Computed values

crystal; system; method; remark; result
α-cristobalite SiO₂(101) surface with 4.9 single silanol groups per nm²; "band of the antisymmetric C-H stretch of CH3 bonded to N (the lower in wavenumber of 2 such; 2 modes per cell) at the reacting site after the step O-H* + SiMe2(NMe2)2 → O-SiMe2(NMe2)* + HNMe2, 1.6 nm² per periodic cell"; r²SCAN+rVV10; the product may have lower forms; "mean length of the stretching bonds 1.096 Å; Cartesian force constant between the bond's two atoms (along the bond) 29.0 eV/Å²"
(110)-oriented silicon with hydrogen surface termination outside the reaction site; band of the Si-H stretch of SiH bonded to three Si (3 modes per cell) at the reacting site after the step PH3(g) → PH2* + H* (at two bonded surface atoms (bare Si and bare Si)), 1.3 nm² per periodic cell; GGA-PBEsol; the product may have lower forms; mean length of the stretching bonds 1.509 Å